Calculated properties

## Zr2NiAsP [P63/mmc], neutral P-on-As antisite, 30-atom cell
r²SCAN results
mean density of states in a window of roughly ±0.4 eV centred on E<sub>F</sub>: 0.261 states/eV per atom

## Ta<sub>5</sub>C<sub>2</sub>N<sub>3</sub> [P-6m2], V<sub>N</sub> (q = 0) defect (site 2 of 2), simulation box of 40 atoms
r²SCAN results
mean density of states in a window of roughly ±0.4 eV centred on E<sub>F</sub>: 0.378 states/eV per atom